DFT results

Within DFT-r2SCAN, Sc7NiCl12 (R-3) is found to have a mean Bader basin volume (Ni) of 26.2 Å³, a mean Bader basin volume (Sc) of 11.1 Å³ and a mean Bader basin volume (Cl) of 29.6 Å³.
MgK2S2 (Ibam) was studied in r2SCAN+rVV10, where its volume equals 27.1 Å³ per atom.
Pt4Sc3Ge4 (Immm) was studied in DFT-r2SCAN, where its interband ε2 (0.5 eV) equals 21, its interband ε2 (0.75 eV) equals 14, its interband ε2 (1 eV) equals 11, its interband ε2 (1.25 eV) equals 14, its interband ε2 (1.5 eV) equals 20 and its interband ε2 (2 eV) equals 22.
Al2MgBaSi (Imm2) was studied in DFT-r2SCAN, where its field gradient Vzz (Ba) equals 6.38 ×10²¹ V/m², its field gradient's asymmetry (Ba) equals 0.35, its quadrupole coupling size (Ba) equals 36.4 MHz, its highest NQR line (Ba) equals 18.6 MHz, its field gradient Vzz (Mg) equals -0.87 ×10²¹ V/m² and its field gradient's asymmetry (Mg) equals 0.06.